First-principles data

Q: What does PBEsol give for Al4Ga2SbAs5 (space group R3, rhombohedral)?
A: The incompressibility is 67 GPa.